Simulation summary

Task: estimate the PBEsol + Landauer transport result for the Σ65 (11 3 0)[001] symmetric tilt grain boundary in bcc Ta (remark: the same calculation in r2SCAN missed its lab check).
Answer: AR 0.596 fΩ m², average reflection probability R 52.0 % and Landauer conductance per unit cross-sectional area 0.8716 ×10¹⁵ S/m²

Task: estimate the r²SCAN + Landauer transport result for fcc Cu [111]-tilt asymmetric GB (0 1 -1)/(-5 8 -3) (38.2°) (remark: this method missed its lab check).
Answer: AR 0.187 fΩ m², mean electron reflectance with the (0 1 -1) grain as the incident side 19.1 %, mean electron reflectance with the (-5 8 -3) grain as the incident side 16.5 % and Landauer conductance per unit cross-sectional area 0.9491 ×10¹⁵ S/m²

Task: estimate the r²SCAN + Landauer transport result for the Σ3 [1-10] (110)/(114) asymmetric tilt boundary in fcc aluminum (remark: this method missed its lab check).
Answer: AR 0.251 fΩ m², mean electron reflectance with the (110) grain as the incident side 24.1 %, mean electron reflectance with the (114) grain as the incident side 28.1 % and Landauer conductance per unit cross-sectional area 1.039 ×10¹⁵ S/m²

Task: estimate the PBEsol + Landauer transport result for the Σ19 (331)[1-10] symmetric tilt grain boundary in rock-salt TiN (remark: the same calculation in r2SCAN missed its lab check on pure metals' clean boundaries; its magnetic state is unsure).
Answer: AR 0.910 fΩ m², average reflection probability R 53.9 % and Landauer conductance per unit cross-sectional area 0.5921 ×10¹⁵ S/m²

Task: estimate the PBEsol+SOC + Landauer transport result for fcc-Ir Σ9(114) GB (symmetric tilt, [1-10] axis) (remark: the same calculation in r2SCAN missed its lab check; a lower structure may exist).
Answer: AR 0.584 fΩ m², average reflection probability R 53.2 % and Landauer conductance per unit cross-sectional area 0.9111 ×10¹⁵ S/m²

Q: What does PBEsol + Landauer transport give for the Σ53 (6-41)[11-2] symmetric tilt grain boundary in bcc W (remark: the same calculation in r2SCAN missed its lab check)?
A: The AR is 1.20 fΩ m², the average reflection probability R is 52.2 % and the Landauer conductance per unit cross-sectional area is 0.4367 ×10¹⁵ S/m².

Task: estimate the LAK + Landauer transport result for the Si-terminated fluorite CoSi2(111) / C11b MoSi2(110) junction (listed from the bottom up, matched at 4:3 surface cells, strained by up to 2.2%, close-packed rows parallel) (remark: the same calculation in r2SCAN missed its lab check on sharp joins of pure metals; an idealized interface; sensitive to the cell, as the crystal has few channels; a lower structure may exist).
Answer: AR 10.4 fΩ m², avg. electron reflectance as seen from the bottom CoSi2 side 92.1 %, average reflection probability of electrons arriving from the overlying MoSi2 39.5 % and Landauer conductance per unit cross-sectional area 0.06324 ×10¹⁵ S/m²

Task: estimate the LAK + Landauer transport result for the C54 TiSi2(001) / Si-terminated fluorite NiSi2(111) junction (written from lowest layer to highest, supercell of 7:12 surface cells, strained by no more than 2.5%, each crystal's close-packed rows at 18° to those just beneath, a-axis shortest, c-axis longest) (remark: the same calculation in r2SCAN missed its lab check on sharp joins of pure metals; an idealized interface).
Answer: AR 2.91 fΩ m², avg. electron reflectance as seen from the bottom TiSi2 side 58.3 %, average reflection probability of electrons arriving from the overlying NiSi2 65.5 % and Landauer conductance per unit cross-sectional area 0.2127 ×10¹⁵ S/m²

Task: estimate the LAK + Landauer transport result for the hcp Ru(0001) / B32 LiAl(110) junction (listed from the bottom up, matched at 14:3 surface cells, strained by up to 2.2%, each crystal's close-packed rows turned from the last one's by 4°) (remark: the same calculation in r2SCAN missed its lab check on sharp joins of pure metals; an idealized interface; sensitive to the cell, as the crystal has few channels; a lower structure may exist).
Answer: AR 20.6 fΩ m², mean electron reflection probability for incidence from the lower Ru 97.7 %, average reflection probability of electrons arriving from the overlying LiAl 65.6 % and Landauer conductance per unit cross-sectional area 0.03959 ×10¹⁵ S/m²

Q: What does r²SCAN + Landauer transport give for the asymmetric 61.9° grain boundary (1 -5 5)/(-7 -1 1) (Σ17) in fluorite PtAl2 (remark: this method missed its lab check on pure metals' clean boundaries; may depend on the cell's size; a form of nearly equal energy has another resistance)?
A: The AR is 1.31 fΩ m², the mean electron reflectance with the (1 -5 5) grain as the incident side is 53.5 %, the mean electron reflectance with the (-7 -1 1) grain as the incident side is 55.3 % and the Landauer conductance per unit cross-sectional area is 0.4163 ×10¹⁵ S/m².

Task: estimate the r²SCAN + Landauer transport result for the asymmetric 10.9° tilt grain boundary about [0001], (1 -2 1 0)/(1 -3 2 0) in hcp Ru (remark: this method missed its lab check; a lower structure may exist; a form of nearly equal energy has another resistance).
Answer: AR 0.352 fΩ m², mean electron reflectance with the (1 -2 1 0) grain as the incident side 33.2 %, mean electron reflectance with the (1 -3 2 0) grain as the incident side 34.8 % and Landauer conductance per unit cross-sectional area 0.9648 ×10¹⁵ S/m²

Task: estimate the PBEsol+SOC + Landauer transport result for the Σ29 (520)[001] symmetric tilt grain boundary in CsCl-type IrAl (remark: the same calculation in r2SCAN missed its lab check on pure metals' clean boundaries).
Answer: AR 9.86 fΩ m², average reflection probability R 75.5 % and Landauer conductance per unit cross-sectional area 0.07659 ×10¹⁵ S/m²

Q: What does r²SCAN + Landauer transport give for the (013) twin boundary in MnP-type NiSi (remark: this method missed its lab check on pure metals' clean boundaries)?
A: The AR is 1.24 fΩ m², the average reflection probability R is 39.5 % and the Landauer conductance per unit cross-sectional area is 0.3181 ×10¹⁵ S/m².

Q: What does PBEsol+SOC + Landauer transport give for the (11-24) twin boundary in WC-type WC (remark: the same calculation in r2SCAN missed its lab check on pure metals' clean boundaries; a lower structure may exist)?
A: The AR is 8.23 fΩ m², the average reflection probability R is 67.9 % and the Landauer conductance per unit cross-sectional area is 0.08252 ×10¹⁵ S/m².

Q: What does LAK + Landauer transport give for the Si-terminated fluorite NiSi2(111) / C11b WSi2(110) junction (listed from the bottom up, matched at 4:3 surface cells, strained by up to 1.6%, close-packed rows parallel) (remark: the same calculation in r2SCAN missed its lab check on sharp joins of pure metals; an idealized interface; sensitive to the cell, as the crystal has few channels)?
A: The AR is 6.69 fΩ m², the avg. electron reflectance as seen from the bottom NiSi2 side is 83.2 %, the average reflection probability of electrons arriving from the overlying WSi2 is 33.3 % and the Landauer conductance per unit cross-sectional area is 0.08709 ×10¹⁵ S/m².

Q: What does PBEsol + Landauer transport give for the asymmetric 78° (1 -2 11)/(6 1 -11) bicrystal boundary in Ru2Al3 (Os2Al3 prototype) (remark: the same calculation in r2SCAN missed its lab check on pure metals' clean boundaries; a form of nearly equal energy has another resistance)?
A: The AR is 3.66 fΩ m², the mean electron reflectance with the (1 -2 11) grain as the incident side is 59.5 %, the mean electron reflectance with the (6 1 -11) grain as the incident side is 64.2 % and the Landauer conductance per unit cross-sectional area is 0.1689 ×10¹⁵ S/m².